Simulation summary

r²SCAN+D4 gives BI3 (P63/mmc) an electron density-of-states effective mass of 3.32 mₑ, a closest approach in energy of the next band to the lowest conduction band in the vicinity of the CBM of 0.00 eV, an effective electron mass m<sub>n</sub>* in the direction of lowest mass of 1.13 mₑ, an electron effective mass in the heaviest direction of 4.08 mₑ, a splitting between the lowest and next conduction bands at the conduction band minimum of 0.02 eV and a m*<sub>DOS</sub>,h of 1.37 mₑ.
r²SCAN+rVV10 gives chalcostibite CuSbS2 (Pnma) an electron density-of-states effective mass of 2.13 mₑ, an effective electron mass m<sub>n</sub>* in the direction of lowest mass of 0.49 mₑ, an electron effective mass in the heaviest direction of 0.90 mₑ, a splitting between the lowest and next conduction bands at the conduction band minimum of 0.00 eV, a m*<sub>DOS</sub>,h of 3.10 mₑ and a smallest principal effective mass of holes of 2.02 mₑ.